Calculated properties

PBEsol run on LiPbAlAs2 (Pmmm) finished: mean atomic volume = 25.7 A^3/atom
PBEsol run on ZrSnSe4 (P-4m2) finished: formation energy from the elements = -0.67 eV/atom
HSE06 run on lanthanum scandium tantalum sulfide LaScTa2S8 (Cm) finished: calculated smallest direct gap = 1.694 eV
PBE0@PBE run on cadmium mercury sulfide Cd5HgS6 (Cm) finished: calculated bandgap energy = 2.42 eV
PBE run on Heusler SnCuRh2, biaxially strained by +3.6% in the (001) plane (remark: without LO-TO splitting) finished: top zone-centre optical mode = 188 cm^-1
r2SCAN run on NaLiSiH6 (F-43m) finished: conduction-band effective mass = 0.48 m₀
PET-OMat-S+D3(BJ) (machine-learned potential) run on In2Ga2SSe3 (P3m1), +4.5% biaxial strain in the (0001) plane finished: lowest q = 0 optical phonon frequency ν_opt (minus sign if imaginary) = 19.88 cm^-1
HSE06@PBE run on Ag2ClI (R-3m) finished: calculated bandgap energy = 1.73 eV
HSE06@PBE run on beta-Si3N4 (P63/m), +2% biaxial strain in the (0001) plane, other dimensions held finished: calculated smallest direct gap = 5.994 eV [measured: unstrained Si3N4 (γ, spinel, Fd-3m): band gap 5.05 eV (direct)]
PET-MAD-S 1.6 (machine-learned potential) run on Ge5CSi10 (P1) finished: lowest q = 0 optical phonon frequency ν_opt (minus sign if imaginary) = 88.15 cm^-1
PBEsol run on HfPbO2S (P4/mmm), under 9 GPa finished: calculated bandgap energy = 1.27 eV
PBE run on CoPd intermetallic (R-3m) finished: mean atomic volume = 13.4 A^3/atom